Compound; Space group; System; Functional; Remark; Result; experiment
YScGa₄N₆; Cm, no. 8; (001) in-plane biaxial strain of +1.2%; DFT-PBE; doubtful; hole mass (harmonic mean over directions) 2.224 m_e; -
eitelite Na₂MgC₂O₆; -; -; DFT-r2SCAN; doubtful; hole mass (harmonic mean over directions) 6.715 m_e; -
ordered Hf₀.₅Zr₀.₅O₂; I4₁/a, no. 88; -; DFT-PBE; doubtful; hole mass (harmonic mean over directions) 1.298 m_e; -
18R-ZnS; R3m, no. 160; uniaxially strained by +1% along [0001]; DFT-PBEsol; -; "hole mass (harmonic mean over directions) 0.413 m_e; energy relative to the unstrained cell 0.651 meV/atom; uniaxial stress, positive in tension 1.220 GPa"; unstrained ZnS (wurtzite, P63mc): hole mass 0.6 m_e
ordered Mg₀.₅Zn₀.₅O; P3m1, no. 156; uniaxial strain ∥ [0001]: +1.5%, transverse dimensions constant; PBE+D3; -; hole mass (harmonic mean over directions) 1.031 m_e; -
CsLiCrO4; F-43m; +3% biaxial strain in the (111) plane; DFT-PBEsol; doubtful; hole mass (harmonic mean over directions) 2.625 m_e; -
MgZnSn₄O₁₀; Amm2, no. 38; (001) in-plane biaxial strain of +2%; DFT-PBEsol; doubtful; hole mass (harmonic mean over directions) 1.670 m_e; -
wurtzite MgO; P63mc; -; DFT-PBE; -; hole mass (harmonic mean over directions) 0.942 m_e; -